Simulation summary

Os/Re/Rh(111), 80 °C, 10000 Pa by RPBE (remark: counted from water less hydrogen) => energy of O* -0.03 eV